ordered MgSn0.25Ge0.25Si0.5N2 (space group No. 1) was studied in MACE-MPA-0 (machine-learned potential), where its GH equals 80.02 GPa, its Young's modulus (Voigt–Reuss–Hill average) equals 202.9 GPa, its maximum phonon frequency at Γ (simulation cell) equals 808.4 cm-1 and its excess enthalpy over a mechanical mixture of P21 Mg2GeSiN4 and P21 Mg2SnSiN4 equals 6.728 meV atom⁻¹.